Task: estimate the MACE-MPA-0 (machine-learned potential) result for the (100) surface of Ag2Al2SSe3 in C2 (5.4 Å film).
Answer: E_surf 0.63 J m-2

Task: estimate the LDA result for the (001) surface of ordered InGa0.5Al0.5Se3 in C2/c, monoclinic (5.3 Å thin film) (remark: doubtful: it includes the strain energy of another functional's geometry).
Answer: E_surf 0.22 J m-2

Task: estimate the PET-OMat-S (machine-learned potential) result for the (100) surface of Ca2Au2Al in C2/c, monoclinic (9.8 Å thin film).
Answer: E_surf 0.59 J m-2

Q: What does rVV10 give for the (100) surface of CaCo2BP in I4mm, tetragonal (7.2 Å thin film) (remark: doubtful: it includes the strain energy of another functional's geometry)?
A: The E_surf is 1.91 J m-2.

Q: What does LDA give for the (10-10) surface of Be2Ru in P6_3/mmc, hexagonal (7.5 Å thin film) (remark: doubtful: it includes the strain energy of another functional's geometry)?
A: The E_surf is 3.45 J m-2.

Q: What does r²SCAN give for the (100) surface of Rb2KTcO4 in I-4, tetragonal (15.8 Å thin film)?
A: The E_surf is 0.32 J m-2.

Task: estimate the MS0 result for the (11-20) surface of SrSnS3 in R-3, rhombohedral (13.6 Å thin film) (remark: doubtful: it includes the strain energy of another functional's geometry).
Answer: E_surf 0.32 J m-2

Task: estimate the HSE06 result for the (110) surface of Sr2Mn2SnO8 in C2/m (5.2 Å film).
Answer: E_surf 0.82 J m-2

Q: What does r2SCAN+SOC give for the (110) surface of Ti3MoCu2 in P4/mmm, tetragonal (4.4 Å thin film)?
A: The E_surf is 2.03 J m-2.

Q: What does MACE-MPA-0+D3(BJ) (machine-learned potential) give for the (010) surface of BiGaO3 in Pmc2_1, orthorhombic (17.6 Å thin film)?
A: The E_surf is 1.05 J m-2.

Q: What does r²SCAN give for the (010) surface of MgCdHgS3 in Imm2, orthorhombic (6.2 Å thin film)?
A: The E_surf is 0.49 J m-2.

Q: What does GGA-PBEsol give for the (001) surface of FeZn2 in Cmcm, orthorhombic (6.3 Å thin film)?
A: The E_surf is 1.47 J m-2.

Q: What does GGA-PBEsol give for the (110) surface of IrCo2Ni2Al5 in P4mm, tetragonal (4.1 Å thin film)?
A: The E_surf is 2.17 J m-2.

Q: What does r²SCAN give for the (001) surface of AgCuAu2Sn2 in Immm, orthorhombic (6.8 Å thin film)?
A: The E_surf is 0.66 J m-2.

Task: estimate the AM05 result for the (100) surface of Ba5O4 in I4/m (8.7 Å film).
Answer: E_surf 0.59 J m-2

Q: What does SevenNet-0 (machine-learned potential) give for the (110) surface of CoFe in Pm-3m, cubic (7.9 Å thin film)?
A: The E_surf is 1.96 J m-2.

Task: estimate the GGA-PBEsol result for the (110) surface of CoNiAs in F-43m, cubic (3.8 Å thin film).
Answer: E_surf 1.57 J m-2

Q: What does r²SCAN give for the (100) surface of Ba4PBiO in I4mm (7.7 Å film)?
A: The E_surf is 0.61 J m-2.

Task: estimate the HSE06 result for the (010) surface of Cs4RhO4 in C2/m, monoclinic (13.2 Å thin film).
Answer: E_surf 0.39 J m-2

Task: estimate the PBEsol+D3 result for the (100) surface of In5As2Sb3 in Imm2 (9.0 Å film) (remark: doubtful: it includes the strain energy of another functional's geometry).
Answer: E_surf 0.61 J m-2

Q: What does r2SCAN+SOC give for the (110) surface of La2IrPd in Fm-3m (5.0 Å film) (remark: doubtful: it includes the strain energy of another functional's geometry)?
A: The E_surf is 0.72 J m-2.

Q: What does LDA+U give for the (100) surface of ordered Mg0.4Zn0.6S in Imm2, orthorhombic (7.7 Å thin film) (remark: doubtful: it includes the strain energy of another functional's geometry)?
A: The E_surf is 0.65 J m-2.

Task: estimate the PET-OMAD-S (machine-learned potential) result for the (100) surface of SrLa7 in Immm, orthorhombic (7.4 Å thin film).
Answer: E_surf 0.61 J m-2

Task: estimate the r2SCAN+SOC result for the (10-10) surface of YIrBi in P-62m, hexagonal (13.1 Å thin film) (remark: doubtful: it includes the strain energy of another functional's geometry).
Answer: E_surf 1.02 J m-2

Q: What does BEEF-vdW give for the (10-10) surface of MgSn5 in P-62m, hexagonal (9.8 Å thin film) (remark: doubtful: it includes the strain energy of another functional's geometry)?
A: The E_surf is 0.38 J m-2.

Q: What does GGA-PBEsol give for the (101) surface of TbTi2Ga4 in I4/mmm (4.2 Å film)?
A: The E_surf is 1.53 J m-2.

Q: What does GGA-PBEsol give for the (100) surface of CeNi2P2 in I4/mmm (7.8 Å film)?
A: The E_surf is 1.76 J m-2.

Q: What does r²SCAN give for the (100) surface of Ti2VSi2Ge in Cmmm, orthorhombic (10.6 Å thin film)?
A: The E_surf is 1.56 J m-2.

Q: What does GGA-PBEsol give for the (10-10) surface of La4AsTe3 in R-3m, rhombohedral (3.8 Å thin film)?
A: The E_surf is 0.95 J m-2.

Q: What does HSE06 give for the (10-10) surface of Mg3Sc3Pd2Au in P-62m, hexagonal (12.4 Å thin film) (remark: doubtful: it includes the strain energy of another functional's geometry)?
A: The E_surf is 1.22 J m-2.

Q: What does GGA-PBEsol give for the (010) surface of SrBiO2Cl in P2_1/m, monoclinic (6.3 Å thin film)?
A: The E_surf is 0.55 J m-2.

Task: estimate the PET-OMat-S (machine-learned potential) result for the (11-20) surface of MnRhAs in P6_3mc, hexagonal (4.0 Å thin film).
Answer: E_surf 1.08 J m-2